Meep, on r2SCAN+rVV10 predicts that VCrB8 (P2/m) has a wire grid polarizer contrast ratio at 248 nm of 37.0 dB and a wire grid polarizer transmission (248 nm) of 43 %.
r2SCAN gives Be3Ta2N4 (P-6m2) a theoretical density of 9.60 g/cm^3, an E_hull (compound itself excluded from the hull) of 29 meV atom⁻¹, an energy of cohesion of 6.39 eV atom⁻¹ and an electronic density of states at the Fermi level N(EF) of 0.01 per eV per atom.
HSE06 gives ScTiSbO6 (P42nm) a calculated minimum direct energy gap of 3.69 eV, a calculated energy gap including spin-orbit interaction of 3.69 eV, a theoretical density of 5.09 g/cm^3 and an E_hull (compound itself excluded from the hull) of 20 meV atom⁻¹.
r2SCAN gives LaGaN2 (I-42d) a volume per atom of 14.5 Å³/atom.
Boltzmann equation in r2SCAN gives YMoN3 (C2/c) a coherence fraction κC/(κP + κC) at 300 K from r2SCAN BTE calculations of 6.28 %, a κph anisotropy ratio (max/min, 300 K, r2SCAN-BTE) of 2.04, a 300 K lattice thermal conductivity (LTC) in the lowest-κ direction from r2SCAN Boltzmann transport calculations of 4.22 W m-1 K-1, a mean fractional phonon linewidth ⟨Γ/ω⟩ at T = 300 K from r²SCAN of 1.8 % and a r²SCAN-calculated mean κph at 300 K of 6.02 W m-1 K-1.
Boltzmann equation in r2SCAN predicts that Ba2Ge (Fm-3m) (temperature: 300) has a r²SCAN-calculated mean κph at 300 K of 2.23 W m-1 K-1, a 300 K lattice thermal conductivity (LTC) in the lowest-κ direction from r2SCAN Boltzmann transport calculations of 2.23 W m-1 K-1, a κph anisotropy ratio (max/min, 300 K, r2SCAN-BTE) of 1.00, a r2SCAN BTE mode-averaged phonon linewidth normalized by frequency at 300 K of 4.37 % and a coherence fraction κC/(κP + κC) at 300 K from r2SCAN BTE calculations of 4.15 %.
r2SCAN predicts that SrHg3Ti4O12 (Im-3) has a heat of formation of -2.44 eV atom⁻¹.
Boltzmann equation in PET-MAD, on a structure that the potential relaxed and DFT didn't predicts that ordered Mg0.5Zn0.5S (R3m) (temperature: 300, grain: 20) has an off-diagonal fraction κOD/κL at 300 K (phonon Boltzmann transport, MLFF) of 0.79 %, a fractional four-phonon scattering rate Γ4/Γ_tot of heat-carrying phonons at 300 K from the Boltzmann transport equation (BTE) using an ML interatomic potential of 8.7 %, a mean free path above which phonons carry half of the heat at 300 K (Boltzmann transport, machine-learned potential) of 108.6 nm, a phonon thermal conductivity along a at 300 K from the BTE with MLIP force constants of 19.66 W m-1 K-1, a lattice thermal conductivity κb at 300 K from BTE calculations with an ML potential of 19.66 W m-1 K-1 and a lattice thermal conductivity κL in the c direction at 300 K from the phonon BTE with a machine learning interatomic potential of 15.67 W m-1 K-1.
r2SCAN gives SiPO3N (P1) a heat of formation of -2.10 eV atom⁻¹.
r2SCAN gives Yb2FeH6 (Fm-3m) a theoretical density of 8.25 g/cm^3, an E_hull (compound itself excluded from the hull) of -72 meV atom⁻¹ and an energy of cohesion of 3.13 eV atom⁻¹.
Boltzmann equation in PET-MAD, on a structure that the potential relaxed and DFT didn't predicts that Cu3AgP8 (P21) (temperature: 300) has a Tr(κL)/3 at 300 K (BTE, ML interatomic potential) of 0.79 W m-1 K-1, a lattice thermal conductivity along the most conductive direction at 300 K from the Boltzmann transport equation with a machine-learned potential of 1.00 W m-1 K-1, a κL along the lowest-κ direction at 300 K (MLIP, BTE) of 0.46 W m-1 K-1, a ratio of largest to smallest principal lattice thermal conductivity at 300 K from the phonon Boltzmann equation with a machine-learnt potential of 2.15, a Tr(κL)/3 of the isotope-pure crystal at 300 K from the phonon Boltzmann equation with an ML interatomic potential of 0.79 W m-1 K-1 and an average phonon linewidth-to-frequency ratio at 300 K from the Boltzmann transport equation with a machine-learned interatomic potential of 3.90 %.
r2SCAN gives Fe4Co4Al5Si3 (P-43m) a net magnetization of 0.00 Bohr magnetons per atom.
r2SCAN predicts that MgAlB6 (Cmce) has an electronic contribution to the dielectric constant from r2SCAN of 10.67.
r2SCAN predicts that the (210) facet of antiperovskite Ca3SnO (Pm-3m) has a surface formation energy of 1.09 J m⁻².
r2SCAN+rVV10 predicts that YTc3Si (P4/nmm) has a volume per atom of 17.1 Å³/atom.
HSE06, of the electrons alone, at long wavelengths gives BaAgTiTaO6 (F-43m) a birefringence δ of 0.000 and an index of refraction of 2.315.